amorphous (Ti0.73Ge0.18Si0.09)O2 / r²SCAN+rVV10 (remark: a learned potential made the glass) / density: 3.809 g/cm3 / E: 98.8 GPa / average cation coordination: 5.13 / average bond distance: 1.886 Å / ΔE_form: -2.96 eV per atom
amorphous tin indium silicon tungsten oxide (Sn0.45In0.19Si0.18W0.18O2.085) / r²SCAN+rVV10 (remark: a learned potential made the glass) / density: 5.951 g/cm3 / E: 97.5 GPa / average cation coordination: 5.34 / average bond distance: 1.982 Å / ΔE_form: -2.05 eV per atom
amorphous Ta-Sr-O (cation ratio Ta:Sr = 89:11) / r²SCAN with HSE06's shift (remark: a learned potential made the glass) / calculated optical band gap (Tauc): 4.71 eV / refractive index n at λ = 633 nm: 2.076
amorphous Ge-Se-Si (38 at.% Se and 22 at.% Si, balance Ge) / r²SCAN with HSE06's shift (remark: a learned potential made the glass; this method failed a lab check: Tauc gap, between like materials) / calculated optical band gap (Tauc): 0.975 eV
amorphous hafnium tantalum scandium titanium oxide (Hf0.65Ta0.21Sc0.07Ti0.07O2.07) / r²SCAN+rVV10 (remark: a learned potential made the glass) / density: 8.564 g/cm3 / E: 132 GPa / average cation coordination: 6.27 / average bond distance: 2.073 Å / ΔE_form: -3.54 eV per atom
amorphous ITO (Sn:In = 52:48) / r²SCAN+rVV10 (remark: a learned potential made the glass) / density: 6.696 g/cm3 / E: 123 GPa / average cation coordination: 5.83 / average bond distance: 2.110 Å / ΔE_form: -1.78 eV per atom
amorphous Te-Se-Sb-In (27 at.% Se, 26 at.% Sb and 17 at.% In, balance Te) / r²SCAN+rVV10 (remark: a learned potential made the glass) / density: 5.627 g/cm3 / E: 23.2 GPa / average coordination number Z: 3.02 / average bond distance: 2.786 Å / ΔE_form: -0.219 eV per atom
amorphous Hf93Al7 oxynitride with 31% N / r²SCAN with HSE06's shift (remark: a learned potential made the glass) / calculated optical band gap (Tauc): 3.56 eV / refractive index n at λ = 633 nm: 2.334
amorphous silicon strontium boron oxide (Si0.66Sr0.24B0.1O1.71) / DFT (r2SCAN) (remark: a learned potential made the glass) / total dielectric constant (electronic + ionic): 6.19
amorphous C81H19 at 2.206 g/cm³ / r²SCAN+rVV10 (remark: a learned potential made the glass) / E: 224 GPa / average coordination number Z: 3.17 / average bond distance: 1.432 Å / ΔE_form: 0.390 eV per atom / hydrostatic stress (compression positive): 7.5 GPa
amorphous Hf50Y26Si24 oxide / DFT (r2SCAN) (remark: a learned potential made the glass) / total dielectric constant (electronic + ionic): 15.0
amorphous Si oxynitride with 37% N / a learned potential / density: 2.613 g/cm3 / atom density: 78.56 atoms/nm³ / mean coordination of the cations: 4.002
amorphous GeS3 / r²SCAN+D3 (remark: a learned potential made the glass) / energy of formation per atom: -0.189 eV per atom
amorphous silicon boron zirconium oxide (Si0.62B0.22Zr0.16O1.89) / r²SCAN+rVV10 (remark: a learned potential made the glass) / density: 2.616 g/cm3 / E: 60.5 GPa / average cation coordination: 4.01 / average bond distance: 1.666 Å / ΔE_form: -2.97 eV per atom
amorphous Ti55La26Te19 oxide / DFT (r2SCAN) (remark: a learned potential made the glass) / total dielectric constant (electronic + ionic): 25.2
amorphous La46Al35Hf19 oxynitride with 40% N / DFT (r2SCAN) (remark: a learned potential made the glass) / total dielectric constant (electronic + ionic): 19.9
amorphous zinc hafnium magnesium oxide (Zn0.63Hf0.25Mg0.12O1.25) / DFT (r2SCAN) (remark: a learned potential made the glass) / total dielectric constant (electronic + ionic): 14.7
amorphous Se-Te-Si-As (20 at.% Te, 17 at.% Si and 6 at.% As, balance Se) / r²SCAN with HSE06's shift (remark: a learned potential made the glass; this method failed a lab check: Tauc gap, between like materials) / calculated optical band gap (Tauc): 1.37 eV
amorphous Si0.821B0.075N0.104:H (33 at.% H, density 2.171 g/cm³) / DFT (r2SCAN) (remark: a learned potential made the glass) / total dielectric constant (electronic + ionic): 11.5
amorphous Ta-Hf-O (cation ratio Ta:Hf = 90:10) / r²SCAN+rVV10 (remark: a learned potential made the glass) / density: 7.561 g/cm3 / E: 88.6 GPa / average cation coordination: 5.60 / average bond distance: 1.971 Å / ΔE_form: -3.08 eV per atom
amorphous aluminum boron silicon oxide (Al0.62B0.2Si0.18O1.59) / r²SCAN with HSE06's shift (remark: a learned potential made the glass) / calculated optical band gap (Tauc): 6.13 eV / refractive index n at λ = 633 nm: 1.593
amorphous ITZO (Zn:Sn:In = 62:23:15) / r²SCAN with HSE06's shift (remark: a learned potential made the glass) / refractive index n at λ = 633 nm: 2.099
amorphous magnesium silicon scandium oxide (Mg0.54Si0.37Sc0.09O1.415) / DFT (r2SCAN) (remark: a learned potential made the glass) / energy of formation per atom: -3.00 eV per atom
amorphous Se-S-Sn (41 at.% S and 8 at.% Sn, balance Se) / r²SCAN with HSE06's shift (remark: a learned potential made the glass; this method failed a lab check: Tauc gap, between like materials) / calculated optical band gap (Tauc): 1.56 eV
amorphous HZO (Hf:Zr = 90:10) / DFT (r2SCAN) (remark: a learned potential made the glass) / total dielectric constant (electronic + ionic): 22.2
amorphous Co-Fe-P (30 at.% Fe and 11 at.% P, balance Co) / DFT (r2SCAN) (remark: a learned potential made the glass) / density: 8.078 g/cm3 / average coordination number Z: 12.5 / average bond distance: 2.528 Å / ΔE_form: -0.0423 eV per atom
amorphous Ti50Mg34Zr16 oxide / DFT (r2SCAN) (remark: a learned potential made the glass) / total dielectric constant (electronic + ionic): 23.2
amorphous tantalum hafnium silicon aluminum oxide (Ta0.54Hf0.31Si0.09Al0.06O2.24) / r²SCAN+rVV10 (remark: a learned potential made the glass) / density: 7.373 g/cm3 / E: 103 GPa / average cation coordination: 5.63 / average bond distance: 1.980 Å / ΔE_form: -3.22 eV per atom
amorphous (Zr0.7Si0.2Ti0.1)O2 / DFT (r2SCAN) (remark: a learned potential made the glass) / total dielectric constant (electronic + ionic): 18.8
non-crystalline B$_{0.46}$C$_{0.15}$N$_{0.1}$H$_{0.29}$ (mass density 2.484 g cm⁻³) / r²SCAN with HSE06's shift (remark: a learned potential made the glass; this method failed a lab check: refractive index) / refractive index n at λ = 633 nm: 2.792
amorphous hafnium aluminum zirconium oxide (Hf0.53Al0.27Zr0.2O1.865) / DFT (r2SCAN) (remark: a learned potential made the glass) / total dielectric constant (electronic + ionic): 17.4
amorphous lanthanum aluminum silicon oxide (La0.5Al0.28Si0.22O1.61) / DFT (r2SCAN) (remark: a learned potential made the glass) / energy of formation per atom: -3.405 eV per atom